Simulation summary

AsNa6O8P (space group P23, No. 195) by RPBE => electron band mass 0.49 m_0
ScY6Li (space group P-6m2) by PET-MAD-S 1.6 (machine-learned potential) (remark: without LO-TO splitting) => highest phonon wavenumber at q = 0 (without LO–TO splitting) 255 1/cm